Rb₂AuCl (No. 160) | DFT (r2SCAN) | formation energy -1.21 eV atom⁻¹
Cs2AuF (R-3m) | DFT (r2SCAN) | formation energy -1.55 eV atom⁻¹